{"formula": "orthorhombic NbV₂Ir₅", "sg": "Amm2", "xc": "MS1", "density of states N(E) averaged over approximately EF ± 0.4 eV [states/eV per atom]": 0.734, "mixing energy relative to V₃Ir₅ and Nb₃Ir₅ in the Amm2 structure [meV atom⁻¹]": 4.572}
{"formula": "A15 Ti₃Au", "case": "Ni_{Au} center, with 25% nickel", "xc": "HSE12s", "density of states N(E) averaged over approximately EF ± 0.4 eV [states/eV per atom]": 0.761}
{"formula": "monoclinic MgBi₂", "sg": "C2/m", "case": "neutral Bi_{Mg} center, supercell size: 36 atoms", "xc": "DFT-r2SCAN", "remark": "doubtful: the cells may differ in a second way, such as a distortion that only some of them made, so their differences needn't come from the stated change", "density of states N(E) averaged over approximately EF ± 0.4 eV [states/eV per atom]": 0.417}
{"formula": "monoclinic Zr₂Pt₂Te₃Se₅", "sg": "Pm", "xc": "r²SCAN+rVV10", "density of states N(E) averaged over approximately EF ± 0.4 eV [states/eV per atom]": 0.184}
{"formula": "beta-molybdenum monoboride", "case": "Au_{Mo} center, with 25% gold", "xc": "DFT-PBEsol", "density of states N(E) averaged over approximately EF ± 0.4 eV [states/eV per atom]": 0.377}
{"formula": "tetragonal Ba₂Pt₅Si", "sg": "I4mm", "case": "Ga_{Si} center, 1 out of 4", "xc": "DFT-HSE06", "density of states N(E) averaged over approximately EF ± 0.4 eV [states/eV per atom]": 0.298}
{"formula": "tetragonal PdGa₄Al", "sg": "I4/mcm", "case": "In_{Pd} center, 1 out of 4", "xc": "DFT-r2SCAN", "remark": "doubtful", "density of states N(E) averaged over approximately EF ± 0.4 eV [states/eV per atom]": 0.270}
{"formula": "orthorhombic ordered Ta₀.₁₈₇₅Nb₀.₈₁₂₅", "sg": "Amm2", "case": "neutral Nb_{Ta} center (next to 6 Nb and 2 Ta), supercell size: 32 atoms", "xc": "DFT-PBEsol", "density of states N(E) averaged over approximately EF ± 0.4 eV [states/eV per atom]": 1.401}
{"formula": "rhombohedral Ru₂Ni₂Cu₃", "sg": "R3m", "xc": "DFT-PBEsol", "density of states N(E) averaged over approximately EF ± 0.4 eV [states/eV per atom]": 1.050}
{"formula": "PdSn6Bi2", "sg": "P31m", "xc": "optB88-vdW", "density of states N(E) averaged over approximately EF ± 0.4 eV [states/eV per atom]": 0.450}
{"formula": "cubic MgCu₅", "sg": "F4̄3m", "case": "Zn_{Mg} center, 1 out of 4", "xc": "revTPSS", "density of states N(E) averaged over approximately EF ± 0.4 eV [states/eV per atom]": 0.335}
{"formula": "monoclinic Sn₄S₃Se₃Te₂", "sg": "Pm", "case": "P_{S} center (site 3 of 3), 1 out of 6", "xc": "DFT (LDA)", "density of states N(E) averaged over approximately EF ± 0.4 eV [states/eV per atom]": 0.248}
{"formula": "tetragonal Zr₃NbAl₁₂", "sg": "P4mm", "case": "neutral V_{Zr} center (site 1 of 3), supercell size: 64 atoms", "xc": "r²SCAN+SOC", "density of states N(E) averaged over approximately EF ± 0.4 eV [states/eV per atom]": 0.274}
{"formula": "Fe3PtPd2", "sg": "Pmmm", "case": "neutral Fe-on-Pt antisite, 36-atom cell", "xc": "SOGGA", "density of states N(E) averaged over approximately EF ± 0.4 eV [states/eV per atom]": 0.837, "spin polarisation in the vicinity of the Fermi level [%]": -57.87, "total magnetization of the cell [μ_B]": 62.16, "maximum local spin moment [μ_B]": 3.020}
{"formula": "tetragonal BaAuAl₆", "sg": "P4/mmm", "case": "neutral Alᵢ center, supercell size: 32 atoms", "xc": "vdW-DF-cx", "density of states N(E) averaged over approximately EF ± 0.4 eV [states/eV per atom]": 0.281}
{"formula": "monoclinic Zr₃TiSe₂Te₆", "sg": "P2/m", "xc": "rev-vdW-DF2", "density of states N(E) averaged over approximately EF ± 0.4 eV [states/eV per atom]": 0.379}
{"formula": "tetragonal Pt₅Au", "sg": "P4/mmm", "case": "Ni_{Pt} center (site 3 of 3), 1 out of 20", "xc": "DFT-HSE06", "density of states N(E) averaged over approximately EF ± 0.4 eV [states/eV per atom]": 0.576, "spin polarisation in the vicinity of the Fermi level [%]": -41.01, "total magnetization of the cell [μ_B]": 11.34, "maximum local spin moment [μ_B]": 1.460}
{"formula": "hexagonal Pd₂InSb", "sg": "P6̄m2", "case": "Ga_{Sb} center, 1 out of 8", "xc": "DFT-HSE06", "density of states N(E) averaged over approximately EF ± 0.4 eV [states/eV per atom]": 0.397}
{"formula": "WPt6Ag", "sg": "P4/mmm", "case": "neutral W vacancy, 32-atom cell", "xc": "MS-B86bl", "density of states N(E) averaged over approximately EF ± 0.4 eV [states/eV per atom]": 0.771}
{"formula": "monoclinic Ba₄Se₂IBr", "sg": "P2/m", "case": "S_{Se} center (site 2 of 2), 1 out of 8", "xc": "DFT-r2SCAN", "density of states N(E) averaged over approximately EF ± 0.4 eV [states/eV per atom]": 0.443}
{"formula": "rhombohedral Ru₆NiAl₇", "sg": "R3̄", "case": "Ge_{Al} center (next to 1 Ni and 7 Ru), 1 out of 14", "xc": "HSE03", "density of states N(E) averaged over approximately EF ± 0.4 eV [states/eV per atom]": 0.371}
{"formula": "tetragonal Ru₄Ir₄Co", "sg": "I4/mmm", "xc": "DFT-PBEsol", "density of states N(E) averaged over approximately EF ± 0.4 eV [states/eV per atom]": 0.981}
{"formula": "Sc3PdGa5", "sg": "P-62m", "case": "Pb substituting for Ga (12-fold site), 6.67% Pb", "xc": "r²SCAN+SOC", "density of states N(E) averaged over approximately EF ± 0.4 eV [states/eV per atom]": 0.307}
{"formula": "Au7AgIn2Sn2", "sg": "C2/m", "case": "Ge substituting for Sn, 1 in 4", "xc": "DFT-r2SCAN", "density of states N(E) averaged over approximately EF ± 0.4 eV [states/eV per atom]": 0.343}
{"formula": "tetragonal SrIr₂As₂", "sg": "I4/mmm", "case": "Si_{As} center, 1 out of 10", "xc": "DFT-HSE06", "density of states N(E) averaged over approximately EF ± 0.4 eV [states/eV per atom]": 0.311}
{"formula": "monoclinic Ir₄Rh", "sg": "C2/m", "case": "Pd_{Rh} center, 1 out of 6", "xc": "DFT-HSE06", "density of states N(E) averaged over approximately EF ± 0.4 eV [states/eV per atom]": 0.776}
{"formula": "tetragonal Pt₅Pd₃", "sg": "P4/mmm", "xc": "r²SCAN+SOC", "density of states N(E) averaged over approximately EF ± 0.4 eV [states/eV per atom]": 1.411}
{"formula": "hexagonal Ti₂AlN", "sg": "P6₃/mmc", "case": "Na_{Al} center, 1 out of 8", "xc": "DFT-PBEsol", "density of states N(E) averaged over approximately EF ± 0.4 eV [states/eV per atom]": 0.529}
{"formula": "rhombohedral La₈As₅S₃", "sg": "R3̄m", "xc": "r²SCAN-L", "density of states N(E) averaged over approximately EF ± 0.4 eV [states/eV per atom]": 0.358}
{"formula": "SrMgZnGa2", "sg": "I-4m2", "case": "Cd substituting for Ga, 1 in 10", "xc": "DFT-HSE06", "density of states N(E) averaged over approximately EF ± 0.4 eV [states/eV per atom]": 0.382}
{"formula": "Pt2Si", "sg": "P31m", "case": "Sb substituting for Pt (11-fold site), 1 in 18", "xc": "DFT-r2SCAN", "density of states N(E) averaged over approximately EF ± 0.4 eV [states/eV per atom]": 0.202}
{"formula": "monoclinic FeMnPtPd₂Ni₃", "sg": "Pm", "xc": "r²SCAN+rVV10", "density of states N(E) averaged over approximately EF ± 0.4 eV [states/eV per atom]": 0.727, "spin polarisation in the vicinity of the Fermi level [%]": -56.83, "maximum local spin moment [μ_B]": 3.856, "mixing energy relative to FePt₂Pd₂Ni₃ and FeMn₂Pd₂Ni₃ in the P2/m structure [meV atom⁻¹]": 6.897}